When 5-atom manganese cluster on an unsupported MoS₂ monolayer with one out of 16 upper-layer S atoms missing (no chemical reaction with the support) is calculated with r2SCAN+rVV10 (remark: this method missed its lab check; rests on an intact structure that is metastable against reacting with the surface; the flat form isn't level), the energy of the heaped or upright form less the flat-lying form is 0.04 eV.

We ran GGA-PBEsol on the [1-12]-oriented step edge on the (110) face of rhodium (Fm-3m, no. 225) (stepped (5 3 -1) face without reconstruction, monolayer steps, 4.4 Å terrace width, 8-coordinate Rh atom counting bonds up to 3.20 Å) and found that its outward displacement from the bulk site (normal to the vicinal surface) is -0.08 Å, its mean change in its bond lengths from the bulk is -1.4 % and its centre of its occupied d states (relative to the Fermi level) is -2.50 eV.

When a surface O atom (bonded to 2 Hf, and to Si of the adsorbate; level with the adsorbate-free surface's top heavy atom) beside intact adsorbed Si2H6 on bare monoclinic HfO2(-111) (coverage 0.76 per nm²) is calculated with HSE06 ΔSCF on r2SCAN+rVV10 geometries (remark: its lab check passed, but had no case like this; at best metastable, as a reacted form is lower), the core-level O 1s binding energy (from the vacuum level of the adsorbate-free surface, calibrated to one measured line) is 535.38 eV and the core-level O 1s binding-energy shift (relative to the substrate's own line) is -0.11 eV.

When iridium at the gallium position in zinc-blende gallium phosphide (F-43m, no. 216) is calculated with r2SCAN with HSE06 band edges (remark: such peaks were too low in GaN), the emission peak if radiative (hole capture at charge -1) is 1.21 eV.

When the oxidative reaction of the ClO⁻ ion with the Ge–Ge linkage of GeH(OH)₂–GeH₃ (a molecular model of germanium) in aqueous medium (reactants plus 3 explicit H2O, etchant conc. 1 M, multistep oxidative route) is calculated with ωB97M-V/C-PCM//B3LYP-D4 (remark: this method missed its lab check; only the oxidant's O transfer was searched, and its Cl transfer may be much faster; ωB97M-V's barriers for Ge and SiGe are far above those from measured etch rates), the Gibbs energy barrier at 25 °C (largest rise from the reactants or any minimum reached first) is 74.1 kJ/mol and the log10 of the Eyring rate per bond in s⁻¹ (25 °C, 1 mol/L of etchant) is -0.2.

When the arsenic-iron pair (As_N–Fe_Ga) in hexagonal gallium nitride (charge 0, spin 5/2, about C3v symmetry, nucleus: Ga with 4 N at 1.93 to 1.97 Å, 2.89 Å from the atom with the most spin, mean of 3 alike) is calculated with HSE (remark: the isotropic part lacks core polarization), the principal ⁶⁹Ga hyperfine value (smallest in size) is 4.52 MHz, the principal ⁶⁹Ga hyperfine value (middle in size) is 5.50 MHz and the principal ⁶⁹Ga hyperfine value (largest in size) is 7.39 MHz.

We ran r²SCAN on hafnium disilicide (Cmcm, no. 63) (C49 (axes c < a < b), (010)-plane shear along [001], relaxed shear with all other stresses zero) and found that its shortest Hf-Si distance (among the unstrained crystal's neighbours, at the highest stress) is 2.61 Å, its longest Hf-Si distance (among the unstrained crystal's neighbours, at the highest stress) is 3.19 Å, its shortest Si-Si distance (among the unstrained crystal's neighbours, at the highest stress) is 2.27 Å and its longest Si-Si distance (among the unstrained crystal's neighbours, at the highest stress) is 2.61 Å.

We ran HSE06 ΔSCF on r2SCAN geometries on a Ga atom (with a share of the trapped electrons; neighbours O at 1.84, 1.97 and 2.02 Å; nearest metal Zn at 2.58 Å; 1.48 Å from the defect) at an O vacancy with one H 2.3 Å away (charge -1; as H on metal; the missing O was bonded to 1 In and 2 Ga; the metals nearest to the vacant site are Ga at 1.5 Å, Zn at 1.6 Å, Zn at 2.3 Å, Ga at 2.5 Å and Ga at 3.0 Å) in am-InGaZnO₄ (remark: not checked against measurements; a learned potential made the glass; metals trap two of the electrons, and in HSE06 such forms are almost never as stable as charge +1; without the cell's charged background, about 0.2 eV higher per unit of positive charge) and found that its core-level Ga 2p binding-energy shift (relative to its element's mean in the defect-free film) is -0.55 eV.

When an O atom (bonded to 2 In and 1 Ga; to 2 In, 1 Ga and 1 Zn without the defect; 2.71 Å from the defect) at interstitial H (charge -1; as H on metal; nearest metals Zn at 1.6 Å, In at 2.0 Å, Zn at 2.7 Å, Zn at 2.8 Å and Zn at 3.1 Å) in a-In–Ga–Zn–O with cation ratio In:Ga:Zn = 4:2:3 is calculated with HSE06 on r2SCAN geometries (remark: such values missed their lab check; a learned potential made the glass; usually not the lowest form at this charge; includes a lasting rearrangement of the glass; the sign means little, as η is near 1), the quadrupole coupling C_Q of ¹⁷O is 4.13 MHz.

We ran r2SCAN+rVV10 on an unsupported 6-cation-layer (010) slab cleaved from ferroelectric o-ZrO₂ (Pca21) (polar axis c, 2×1 cell, bare, 1 Al for Zr and 1 interstitial H per 54 Å² cell, dopants in the outermost cation layer) (remark: this method missed its lab check) and found that its segregation energy from the film's middle (negative if favorable) is -1.208 eV per Al.

We ran rev-vdW-DF2 on solid C19H46N3SbSi3 (SMILES CC(C)(C)[N]1[Sb]2[N](C(C)(C)C)[Si](C)(C)C([Si]1(C)C)[Si](C)(C)[N]2C(C)(C)C) (molecular crystal in the P21/c structure, primitive cell of 4 formula units) and found that its mean Sb-N bond length is 2.093 Å, its mean Si-N bond length is 1.748 Å, its mean Si-C bond length is 1.892 Å, its shortest intermolecular H-H contact is 2.14 Å, its shortest intermolecular C-H contact is 2.74 Å and its shortest intermolecular Si-H contact is 3.50 Å.

We ran r²SCAN on an O atom (bonded to 3 In; 2.92 Å from the defect) at interstitial H (charge -1; as a hydroxyl; nearest metals Zn at 2.4 Å, In at 2.5 Å, Zn at 2.6 Å, In at 2.8 Å and In at 3.1 Å) in amorphous indium zinc oxide with an atomic In:Zn ratio of 2:1 (remark: not checked against measurements; a learned potential made the glass; metals trap two of the electrons, and in HSE06 such forms are almost never as stable as charge +1; includes a lasting rearrangement of the glass; without the cell's charged background, about 0.2 eV higher per unit of positive charge; with the core hole its sign may differ) and found that its initial-state O 1s binding-energy shift (relative to its element's mean in the defect-free film) is -0.12 eV and its initial-state O 1s binding-energy shift (relative to the same atom without the defect) is 0.18 eV.

We ran PBEsol ΔSCF on r2SCAN+rVV10 geometries on a surface Cu atom (bonded to O, and to F of the adsorbate; 0.7 Å below the adsorbate-free surface's top heavy atom) beside reacted HF (split into F (on Cu) and H (on O)) on clean Cu₂O(111) slab (adsorbate coverage of 0.81 per nm²) (remark: its lab check passed, but had no case like this; another termination may be more stable; the surface is metastable, as it has a lower form; includes a rearrangement of the slab; other products may be lower; less sure for a transition metal in a compound) and found that its core-level Cu 2p3/2 binding-energy shift (relative to the substrate's own line) is -0.02 eV.

We ran r²SCAN on an O atom (bonded to 3 In and 1 Zn; 3.40 Å from the defect) at an O vacancy holding one H (charge -1; as H on metal; the missing O was bonded to 3 In and 1 Ga; nearest metals Ga at 1.6 Å, In at 1.8 Å, In at 2.3 Å, In at 2.7 Å and In at 3.4 Å) in amorphous In-Ga-Zn oxide (In:Ga:Zn = 3:1:1) (remark: such values missed their lab check; a learned potential made the glass; metals trap two of the electrons, and in HSE06 such forms are almost never as stable as charge +1) and found that its quadrupole coupling C_Q of ¹⁷O is -3.25 MHz and its field-gradient asymmetry η is 0.84.

When Pb on Cd's site in wurtzite CdS (P63mc) (with the pure elements as reservoirs) is calculated with rev-vdW-DF2 with HSE06 band edges (remark: not checked against measurements), the formation energy with Fermi level in mid gap is 0.99 eV and the most stable charge with Fermi level in mid gap is 0.00 e.

We ran r2SCAN+rVV10 on the reaction La-O + NH3 → La-NH2 + H-O of one molecule with one La-O bond in amorphous La2O3 (at one 2.55 Å bond picked for a low transition state, with the attacked La bonded to 6 O, and the leaving O to 4 La at angles of 89°, 94° and 122° to the bond) (remark: barely checked against measurements; a learned potential made the glass; other bonds change too; probably about 0.2 eV too low, to judge by coupled cluster on molecules; the search is unsure in glasses with a metal; the attacked bond doesn't fully break) and found that its transition-state energy (relative to the free gas and the empty glass) is -0.07 eV.

When the gas-phase ligand exchange Ta((CH3)3CN)(N(CH3)2)3 + BCl3 → Ta((CH3)3CN)(N(CH3)2)2Cl + BCl2N(CH3)2 is calculated with ωB97X-D3(BJ), the transition-state entropy at 298 K and 1 bar (relative to the separated reactants, singlet path, step 2 of 2) is -206.7 J/(mol K) and the zero-point contribution to the transition-state enthalpy (relative to the separated reactants, singlet path, step 2 of 2) is 12.6 kJ/mol.

We ran HSE06 (partly with r2SCAN force constants) + T-matrix and Boltzmann transport on cobalt at the germanium position in zinc-blende Ge₀.₅Si₀.₅ (F-43m, no. 216) (ordered structure, neutral charge state with 1 unpaired electron, defect concentration 1×10²⁰ cm⁻³) (remark: the same calculation in r2SCAN missed its lab check; leaves out scattering by the defect's spin or reorientation; rough, as its electronic state depends on the k-points; the real, disordered material conducts heat much less well) and found that its mean phonon-defect scattering rate from the mass change alone (0.5 THz) is 0.00033 ns⁻¹, its mean phonon-defect scattering rate from the mass change alone (1 THz) is 0.0057 ns⁻¹, its mean phonon-defect scattering rate from the mass change alone (1.5 THz) is 0.032 ns⁻¹, its mean phonon-defect scattering rate from the mass change alone (2 THz) is 0.13 ns⁻¹, its mean phonon-defect scattering rate from the mass change alone (3 THz) is 1.8 ns⁻¹ and its mean phonon-defect scattering rate from the mass change alone (4 THz) is 4.3 ns⁻¹.

We ran RPBE//rev-vdW-DF2 on the surface dissociation step CH₃CH(CH₃)CH₃* + * → CH₃CH(CH₂)CH₃* + H* on Al/Ru-terminated RuAl(110) (remark: not checked against measurements) and found that its reaction energy (each species adsorbed separately) is 0.25 eV.

When germanium at the silicon position complexed with vanadium at the silicon position in 4H-silicon carbide (P6₃mc, no. 186) (4H polytype, charge 0, spin 1/2, on the hexagonal site of Si and the quasi-cubic site of Si, about Cs symmetry, nucleus: Si with 4 C at 1.86 to 1.89 Å, 3.13 Å from the atom with the most spin, mean of 2 alike) is calculated with DD-PBE0 on HSE06 geometries (remark: the isotropic part lacks core polarization), the isotropic ²⁹Si hyperfine coupling a is -25.4 MHz and the axial ²⁹Si hyperfine coupling b (A∥ = a + 2b) is -1.69 MHz.

When the reaction C=C + HBr → C(Br)-CH of one molecule with one C=C bond in hydrogenated amorphous carbon (a-C:H, 36 at.% H, C₉₆H₅₄ cell) (at a representative 1.32 Å double bond between two C, attacked C bonded to 3 C, the second C to 3 C at angles of 116° and 126° to the bond) is calculated with PBE0-D3(BJ) on r2SCAN+rVV10 geometries (remark: not checked against measurements; the glass is a bond-switching model), the energy of the molecule beside the bond before it reacts (relative to the free gas and the empty glass) is -0.41 eV.

We ran r2SCAN ΔSCF on r2SCAN+rVV10 geometries on a surface Ti atom (bonded to H and 5 N; level with the adsorbate-free surface's top heavy atom) beside the adsorbed product of the step NH3 → NH2* + H* (NH3 dissociates at a bond to H) on clean TiN(100) slab (adsorbate coverage of 0.86 per nm²) (remark: its lab check passed, but had no case like this; the program warned about the relaxation's electronic state; its calibration, in a metal, may not carry over; the product may have lower forms) and found that its core-level Ti 2p3/2 binding energy (from the Fermi level, calibrated to one measured line) is 454.98 eV.

We ran LAK with a full core hole on r2SCAN geometries on an O atom (neighbours In at 2.15 Å (which has 5 O), In at 2.16 Å (5 O), In at 2.27 Å (4 O), In at 2.33 Å (6 O); 2.94 Å from the defect) at an O vacancy (charge 0; the missing O was bonded to 3 In; nearest metals In at 1.9 Å, In at 2.0 Å, In at 2.3 Å, In at 2.5 Å and In at 3.4 Å) in am-In₂O₃ (convolved with a 1 eV broadening function, energies calibrated on the observed peak of ZnO) (remark: not checked against measurements; a learned potential made the glass; it may ionize in a larger cell; includes a lasting rearrangement of the glass) and found that its peak cross-section of the O K-edge absorption (1st of 3 peaks) is 0.97 Mb, its peak cross-section of the O K-edge absorption (2nd of 3 peaks) is 0.78 Mb and its peak cross-section of the O K-edge absorption (3rd of 3 peaks) is 0.74 Mb.

When carbon at the oxygen position in wurtzite zinc oxide (overall spin moment 2 μB when the defect charge is 0, 1 μB when it is -1) is calculated with HISS (remark: such values missed their lab check), the relaxation energy (charge 0, from the geometry of charge -1) is 0.84 eV, the Huang Rhys factor (charge 0, from the geometry of charge -1) is 29, the effective phonon energy (charge 0, along the 0/-1 configuration coordinate) is 25 meV, the relaxation energy (charge -1, from the geometry of charge 0) is 0.85 eV, the Huang Rhys factor (charge -1, from the geometry of charge 0) is 28 and the effective phonon energy (charge -1, along the 0/-1 configuration coordinate) is 26 meV.